r2SCAN+rVV10 predicts that ordered TiS$_{0.4}$Se$_{1.2}$Te$_{0.4}$ (#156) (ε$_{biax}$ = +1% in the (0001) plane) has a mean density of states in a window of roughly ±0.4 eV centred on E$_F$ of 0.380 states/eV per atom, an E$_{strained}$ − E$_{unstrained}$ of 1.828 meV/atom and an average in-plane stress (σ$_{xx}$ + σ$_{yy}$)/2 (tensile > 0) of 1.253 GPa.
hybrid DFT (HSE06) gives VMo (#129) (SL with (m, n) = (4, 4)) a mean density of states in a window of roughly ±0.4 eV centred on E$_F$ of 0.656 states/eV per atom.
DFT (LDA) gives ordered Zr$_4$Zn$_{0.5}$Cd$_{0.5}$Ga (#89) a mean density of states in a window of roughly ±0.4 eV centred on E$_F$ of 1.034 states/eV per atom.
hybrid DFT (HSE06) gives HfZr2Rh6Ga3 (Immm) (at 7.5 GPa) a mean density of states in a window of roughly ±0.4 eV centred on E$_F$ of 0.218 states/eV per atom.
r2SCAN+rVV10 gives BaNi$_2$Pb$_2$O$_7$ (#139) (remark: not the ground state) a mean density of states in a window of roughly ±0.4 eV centred on E$_F$ of 0.170 states/eV per atom, a spin polarisation in the vicinity of the Fermi level of 40.18 % and a largest single-site spin moment (m$_{max}$) of 1.691 μ_B.
vdW-DF-cx predicts that Ta$_6$CN$_5$ (#162) has a mean density of states in a window of roughly ±0.4 eV centred on E$_F$ of 0.263 states/eV per atom.
DFT (r2SCAN) predicts that Ta2VFe2Co (C2/m) (remark: doubtful) has a mean density of states in a window of roughly ±0.4 eV centred on E$_F$ of 0.997 states/eV per atom, a spin polarisation in the vicinity of the Fermi level of -9.05 %, a highest phonon frequency at q = 0 for the cell used in the calculation of 380.8 cm-1, a largest single-site spin moment (m$_{max}$) of 2.328 μ_B and a formation energy referenced to the R$\bar{3}$m phases of Ta$_2$VFe$_3$ and Ta$_2$VCo$_3$ of 19.84 meV/atom.
hybrid DFT (HSE06) predicts that NbWMo$_3$ (#63) has a mean density of states in a window of roughly ±0.4 eV centred on E$_F$ of 0.350 states/eV per atom, a Hill shear modulus of 135.9 GPa, an aggregate Young's modulus Y (VRH) of 350.5 GPa, a highest phonon frequency at q = 0 for the cell used in the calculation of 276.7 cm-1, a Poisson's ratio from the Hill-averaged bulk and shear moduli of 0.289 and a longitudinal sound velocity v$_l$ (polycrystalline) of 6.233 km/s.
DFT-PBEsol gives TiAg$_3$ (#194) a mean density of states in a window of roughly ±0.4 eV centred on E$_F$ of 0.997 states/eV per atom, a spin polarisation in the vicinity of the Fermi level of 17.89 % and a largest single-site spin moment (m$_{max}$) of 0.666 μ_B.
DFT-PBEsol gives Ta$_3$WN$_4$ (#187) a mean density of states in a window of roughly ±0.4 eV centred on E$_F$ of 0.298 states/eV per atom, a Hill shear modulus of 227.3 GPa, an aggregate Young's modulus Y (VRH) of 567.1 GPa, a second-order elastic constant C$_{11}$ of 670.6 GPa, a second-order elastic constant C$_{12}$ of 211.1 GPa and a second-order elastic constant C$_{13}$ of 199.8 GPa.
hybrid DFT (HSE06) predicts that SrMoO3 (C2/m) (remark: doubtful) has a mean density of states in a window of roughly ±0.4 eV centred on E$_F$ of 0.301 states/eV per atom.
r2SCAN+D3(BJ) predicts that Ti$_6$Hf$_2$NbIn$_3$ (#65) has a mean density of states in a window of roughly ±0.4 eV centred on E$_F$ of 1.126 states/eV per atom and a formation energy referenced to the P4/mmm phases of Ti$_2$NbIn and Ti$_2$HfIn of 9.004 meV/atom.
DFT-PBEsol gives Na$_2$Li (#63) a mean density of states in a window of roughly ±0.4 eV centred on E$_F$ of 0.468 states/eV per atom, a Hill shear modulus of 2.49 GPa, an aggregate Young's modulus Y (VRH) of 6.86 GPa, a highest phonon frequency at q = 0 for the cell used in the calculation of 189.7 cm-1, a mixing energy relative to Na and Li in the P63/mmc structure of 39.70 meV/atom and a Poisson's ratio from the Hill-averaged bulk and shear moduli of 0.376.
hybrid DFT (HSE06) predicts that ZnSi (#62) (lattice fixed to that of MgSi) has a mean density of states in a window of roughly ±0.4 eV centred on E$_F$ of 0.231 states/eV per atom.
DFT (LDA) predicts that L12 ZrPt$_3$ has a mean density of states in a window of roughly ±0.4 eV centred on E$_F$ of 0.269 states/eV per atom.
vdW-DF gives ZrNbVN$_3$ (#164) a mean density of states in a window of roughly ±0.4 eV centred on E$_F$ of 0.388 states/eV per atom.